Calculated properties

formula; symmetry; method; HSE06 separation of the Weyl nodes closest to the Fermi level [Å⁻¹]; log₁₀ of the HSE06 free-electron density n (cm⁻³) at 300 K
cubic BiNaZn; F-43m, cubic; HSE06 with spin-orbit coupling; 0.00; 20.0
monoclinic Hg3S2Se; Cc, monoclinic; HSE06 with spin-orbit coupling; 0.00; 16.8
HfZrSe2; Pmmn; HSE06 with spin-orbit coupling; 0.00; 19.2